Calculated properties

* Ag3Zn3CdSn (Pmm2), (100) biaxial strain, ε = -0.8%: PBEsol distance from Sn to its farthest first-shell neighbor 3.336 angstrom, strain perpendicular to the (100) plane 1.557 %
* InGaPAs (Cm), ε_[010] = +0.75%, uniaxial: PBEsol unit-cell edge length a 13.50 angstrom, unit cell dimension b 4.095 angstrom, c-axis lattice parameter 11.51 angstrom, D_calc 5.026 g/cm3, avg. NN distance r_NN 2.438 angstrom, minimum first-shell distance around P 2.358 angstrom
* Ca2CrSbO5 (Ima2): r²SCAN magnetization M 0.00 μ_B/atom
* zinc-blende aluminum phosphide (F-43m), using the GaP cell parameters: HSE06+D3(BJ) calculated direct gap E_g,dir 4.361 eV [lab value: unstrained AlP (F-43m): smallest direct gap 3.56 eV (300 K)]
* AsCoO3 (P4mm), under an applied pressure of 5 GPa: PBEsol density of states within about 0.2 eV of the Fermi energy 0.435 states/eV per atom
* monoclinic Li2MnO3, (001) biaxial strain, ε = +1.5%: LDA magnetization M 0.00 μ_B/atom
* Ni5CuSn6 (P-3m1): SevenNet-l3i5 (machine-learned potential) enthalpy of formation -0.21 eV per atom
* ScY2InO6 (R3): r²SCAN0 calculated VBM–CBM gap 6.39 eV
* BaCaMn2O6 (Fm-3m): PET-OMat-S (machine-learned potential) (remark: not the ground state) lowest zone-centre optic mode frequency (negative when imaginary) -161.9 1/cm
* Cd4S3Se (P3m1): PBEsol D_calc 5.081 g/cm3, avg. NN distance r_NN 2.535 angstrom, unit-cell edge length a 4.163 angstrom, c-axis lattice parameter 13.60 angstrom, average Cd-site bond length (4 nearest neighbors) 2.551 angstrom
* IrCoNiSi6 (I4mm): PET-OMat-S (machine-learned potential) (remark: without LO-TO splitting) highest-frequency Γ mode without LO–TO splitting 377 1/cm
* BaSrHfNbO6 (P4/nmm): PBE density of states within about 0.4 eV of the Fermi energy 0.235 states/eV per atom, configurational energy (F-43m ordering taken as zero) -3.440 meV per atom
* Cd2Zn8S8TeSe (Pm), ε_[100] = -0.75%, uniaxial: PBEsol hole effective mass (harmonic mean over directions) 0.318 m₀, strain energy E_s 0.311 meV per atom, uniaxial normal stress (compression negative) -0.556 GPa
* Sr4Cd4Pb3Te3 (Cm), -4.5% biaxial strain in the (001) plane, other dimensions held: PBE calculated VBM–CBM gap 0.00 eV
* Sr3Zr2TiO9 (Cmmm), strained +2.25% in shear between [010] and [100]: PBE0+D3(BJ)-ATM calculated VBM–CBM gap 4.89 eV
* PZT 50/50 (P4mm): BLYP (remark: doubtful: it relaxed to a cell whose proportions differ from the given one's by over 8%) calculated VBM–CBM gap 2.56 eV